DFT results

RhSc3 (No. 62), (010) facet, 12.6 Å slab
functional: r2SCAN
average nearest-neighbor distance: 2.596 Å
film thickness (nucleus to nucleus): 11.49 Å
minimum atomic pair distance r_min: 2.534 Å

TaHf2S4Se2 (No. 12), 2D sheet, thickness 1 layer
functional: r2SCAN+D3(BJ)
average nearest-neighbor distance: 2.528 Å
thickness between the outermost atoms: 3.259 Å
cell length a: 3.574 Å
lattice constant b: 18.60 Å

NiCoFe2 (No. 47), (110) facet, 4.0 Å slab
functional: PBEsol
average nearest-neighbor distance: 2.330 Å
film thickness (nucleus to nucleus): 2.192 Å
minimum atomic pair distance r_min: 2.315 Å

beryllium oxide (BeO) (No. 176), (0001) facet, 5.5 Å slab
functional: HSE06
average nearest-neighbor distance: 1.537 Å
film thickness (nucleus to nucleus): 4.088 Å
minimum atomic pair distance r_min: 1.504 Å

Pb4SnSe4Te (Cm), (010) surface, 8.7 Å film
functional: HSE06
average nearest-neighbor distance: 2.851 Å
film thickness (nucleus to nucleus): 6.949 Å
minimum atomic pair distance r_min: 2.755 Å

GaAuMg2Se4 (No. 121), (100) facet, 11.9 Å slab
functional: HSE06
average nearest-neighbor distance: 2.422 Å
film thickness (nucleus to nucleus): 12.41 Å
minimum atomic pair distance r_min: 2.308 Å

Ga2Zr2La (No. 139), (100) facet, 4.3 Å slab
functional: r2SCAN
average nearest-neighbor distance: 2.686 Å
film thickness (nucleus to nucleus): 2.201 Å
minimum atomic pair distance r_min: 2.481 Å

calcium diselenite (CaSe2O5) (No. 15), (001) facet, 10.7 Å slab
functional: HSE06
average nearest-neighbor distance: 1.752 Å
film thickness (nucleus to nucleus): 9.907 Å
minimum atomic pair distance r_min: 1.639 Å